Simulation summary

DFT (PBEsol) gives SrPtAs (space group P6̄m2, no. 187) a ΔHf of -1.01 eV/atom.
HSE06 hybrid DFT predicts that PdInPb (space group Ima2) has a ΔHf of -0.42 eV/atom.
DFT (PBEsol) gives TaTi₅Fe₂ (space group P4̄m2, no. 115) a ΔHf of -0.08 eV/atom.
DFT (PBEsol) gives PdCu₂Ag₆ (space group Immm, no. 71) a ΔHf of 0.03 eV/atom.
HSE06 hybrid DFT gives CoAl₃ (space group P4₂/mnm, no. 136) (remark: doubtful: it includes the strain energy of another functional's geometry) a ΔHf of -0.31 eV/atom. When CoAl3 (phase not stated) is measured, the formation enthalpy is -36.4 kcal/mol (298 K).
MACE-MPA-0 (machine-learned potential) predicts that Mg₂Pb₆Te₅SSe₂ (space group P1, no. 1) has a ΔHf of -0.58 eV/atom.
vdW-DF-cx predicts that Nb₃As₂P (space group Imm2, no. 44) (remark: doubtful: it includes the strain energy of another functional's geometry) has a ΔHf of -0.80 eV/atom.
r2SCAN-L gives Sb₄As₂TeS₃ (space group Cm, no. 8) (remark: doubtful: it includes the strain energy of another functional's geometry) a ΔHf of -0.17 eV/atom.
DFT-LDA gives a sheet of YPSe₄ (space group P1̄, no. 2) (1-layer) (remark: doubtful: it includes the strain energy of another functional's geometry) a ΔHf of -0.77 eV/atom.
DFT (PBEsol) predicts that ZnIn₂SeS₃ (space group Cm, no. 8) has a ΔHf of -0.62 eV/atom.
SOGGA predicts that Sc₅RuAu₄ (space group P4/mmm, no. 123) (remark: doubtful: it includes the strain energy of another functional's geometry) has a ΔHf of -0.74 eV/atom.
DFT (PBEsol) gives AgRa2ReS6 (space group Fm-3m) a ΔHf of -0.80 eV/atom.
SCAN+rVV10 predicts that Sr4Pt2Au (space group R-3m) (remark: doubtful: it includes the strain energy of another functional's geometry) has a ΔHf of -0.81 eV/atom.
DFT-LDA predicts that Cs₄IrS₃O (space group P1, no. 1) (remark: not the ground state; doubtful: it includes the strain energy of another functional's geometry) has a ΔHf of -1.13 eV/atom.
DFT-LDA gives La₃Ni₂Si₃ (space group Cmcm, no. 63) (remark: doubtful: it includes the strain energy of another functional's geometry) a ΔHf of -0.64 eV/atom.
rev-vdW-DF2 predicts that Ga₅Al₃Se₅S₃ (space group P3m1, no. 156) has a ΔHf of -0.70 eV/atom.
HSE06 hybrid DFT gives Ta₁₀BiSb (space group C2/m, no. 12) (remark: doubtful: it includes the strain energy of another functional's geometry) a ΔHf of -0.03 eV/atom.
DFT-LDA predicts that Y₃AuAl₃Si₂ (space group P6̄2m, no. 189) (remark: doubtful: it includes the strain energy of another functional's geometry) has a ΔHf of -0.77 eV/atom.
PET-OMAD-S (machine-learned potential) predicts that CdHg₄SeS₄ (space group P1, no. 1) has a ΔHf of -0.27 eV/atom.
DFT (PBEsol) predicts that Ag₂InAsSe₄ (space group Aem2, no. 39) has a ΔHf of -0.15 eV/atom.
r2SCAN+SOC predicts that TiRuSi (space group Pnma, no. 62) has a ΔHf of -0.88 eV/atom.
SCAN+rVV10 gives Ba3CaO4 (space group Pm-3m) a ΔHf of -2.87 eV/atom.
DFT (PBEsol) gives Zn2GeTe4 (space group I-42m) a ΔHf of -0.21 eV/atom.
DFT-LDA predicts that Au4InSb (space group F-43m) (remark: doubtful: it includes the strain energy of another functional's geometry) has a ΔHf of 0.05 eV/atom.